DFT results

NbFeGe [Pnma], (010) surface, 7.6 Å film by PBEsol => DOS within ~0.2 eV of EF 0.857 states/eV per atom, spin polarization ratio near the Fermi energy -7.16 %, maximum site-projected spin moment 2.275 μ_B
Sc₈GeAs₅ [I4̄], neutral scandium monovacancy (V_Sc) (site 2 of 2), calculated in a cell of 28 atoms by optB88-vdW => DOS within ~0.4 eV of EF 0.775 states/eV per atom
MgLaPd₂Zn(100) surface [I4̄m2], 4.0 Å thick by SOGGA => electron work function 3.57 eV
Y₄Ru₃Rh [P4/mmm], neutral ruthenium monovacancy (V_Ru) (site 1 of 3), calculated in a cell of 32 atoms by HLE17 => DOS within ~0.4 eV of EF 0.612 states/eV per atom
Pd₈Si₂P(110) surface [C2/m], 3.9 Å thick by BLYP => theoretical bandgap energy 0.00 eV
MnPt₄Zn₃ [Pmmm] by r2SCAN => formation energy per atom -0.65 eV per atom
Rb₂MgHF₃(100) surface [Immm], 8.1 Å thick by HISS+SOC => theoretical lowest direct bandgap 5.043 eV
FrAlGe [P4/nmm], As substituting for Ge, 1 in 8 by r2SCAN => DOS within ~0.4 eV of EF 0.127 states/eV per atom
Y3IrRhPtZn3 [P3], neutral Y vacancy, 27-atom cell by r2SCAN => DOS within ~0.4 eV of EF 0.444 states/eV per atom
Sc2Ag3Ga2 [Cmmm], (100) surface, 10.3 Å film by r2SCAN+D3(BJ)-ATM (remark: doubtful: the differences between the cells may be largely numerical noise or rounding) => electron work function 3.85 eV
LaYPd₆ [P4/mmm], zirconium-for-yttrium substitution (Zr_Y), 1/4 substitution by PBEsol => DOS within ~0.4 eV of EF 0.380 states/eV per atom
hexagonal CoS(101̄0) surface, 14.3 Å thick by HSE06 => DOS within ~0.2 eV of EF 0.305 states/eV per atom